Simulation summary

At the hybrid DFT (HSE06) level, AgHgSeBr (Pmma) shows a computed band-gap energy of 1.9 eV.
According to DFT (r2SCAN), Na3VOS3 (R3m) has a net magnetic moment μ of 0.0 μB per atom.
According to r²SCAN+rVV10, the MgGe14MoO32 (110) surface (Cmmm) has a VBM depth below vacuum (semi-local functional) of 8.38 eV and a semilocal EA of 6.42 eV.
According to DFT (r2SCAN), the Ir5InGa4 (001) surface (P4/mmm) has a surface formation energy of 1.3 J/m2.
According to DFT (r2SCAN), Sc3MoIr2Si3 (Amm2) has a net magnetic moment μ of 0.0 μB per atom.
According to PBE, Ca on 2-plane AlP on GaP(110) has an electron SBH of 1.53 eV, a log10 of the density of states at midgap of 13.25 per eV and cm², a W_sep of 2.24 J/m2 and an index of interface behavior S of 0.11.
According to DFT-PBE, the Th3Si2 (110) surface (P4/mbm) has a surface formation energy of 1.5 J/m2.
At the DFT-PBE level, LiPt2Sn (Fm-3m) shows a computed band-gap energy of 0.0 eV.
At the DFT (r2SCAN) level, KNiAs (Pnma) (remark: the magnetic order is undecided) shows a largest site-resolved magnetic moment of 0.19 μ_B, a μ_0M of 0.05 T, a Fermi-level spin polarization magnitude of 18 % and an energetic preference for ferromagnetism over the lowest-lying alternative ordering of 0.0 meV per magnetic atom.
According to HSE (25% exact exchange in Si, 33% in Ge) defect energies in mass action, Si:Ga ([Ga] = 10^20.1 cm⁻³) grown at 1200 °C has a decimal logarithm of the hole number density per cubic centimetre of 20.10 and a dopant supersaturation of 0.0230 eV.
At the r²SCAN+rVV10 level, the Ce4H(NH2)3N4 (100) surface (Cm) shows a surface formation energy of 0.3 J/m2.
According to DFT (r2SCAN), Si: silicon with 3 N added, in charge state +1, structure e79817 has an energy difference ΔE with respect to the starting configuration of -4.27 eV.